| compound | symmetry | system | functional | result |
|---|---|---|---|---|
| Li2FeO3 | C2/m | +2% biaxial strain in the (001) plane | DFT (PBEsol) | longest Li bond length in the first coordination shell 2.178 angstrom; out-of-plane strain normal to (001) -0.966 % |
| Li2Pt7Pd7 | Cm | +1.6% biaxial strain in the (010) plane | DFT (PBE) | longest Li bond length in the first coordination shell 2.851 angstrom; out-of-plane strain normal to (010) -1.199 % |
| RbLiTa2O6 | Pmm2 | - | DFT (PBEsol) | longest Li bond length in the first coordination shell 2.085 angstrom |
| NaLiMn2S4 | Pm | -1.5% biaxial strain in the (001) plane | DFT (PBE) | longest Li bond length in the first coordination shell 2.336 angstrom; out-of-plane strain normal to (001) 1.553 % |
| monoclinic LiVO3 | C2/c | -1.5% uniaxial strain along [001] | DFT (PBEsol) | longest Li bond length in the first coordination shell 2.230 angstrom; mean ε_trans 0.570 % |
| LiHfZr2 | Pmm2 | -0.75% uniaxial strain along [001] | DFT (PBEsol) | longest Li bond length in the first coordination shell 3.194 angstrom; mean ε_trans 0.237 % |
| Li4SnSiP4 | Amm2 | - | DFT (PBEsol) | longest Li bond length in the first coordination shell 2.494 angstrom |
| β-LiVAsO5 | - | -0.75% uniaxial strain along [100] | DFT (PBE) | longest Li bond length in the first coordination shell 2.270 angstrom; mean ε_trans 0.192 % |
| Li2ScTaS4 | P2/m | +3% uniaxial strain along [010] | DFT (PBE) | longest Li bond length in the first coordination shell 2.636 angstrom; mean ε_trans -0.611 % |
| NaLiNi2O4 | C2/m | -1% biaxial strain in the (001) plane | DFT (PBE) | longest Li bond length in the first coordination shell 2.257 angstrom; out-of-plane strain normal to (001) 0.973 % |
| LiMnO2 | P-1 | -1.5% biaxial strain in the (001) plane | DFT (PBE) | longest Li bond length in the first coordination shell 2.292 angstrom; out-of-plane strain normal to (001) 0.672 % |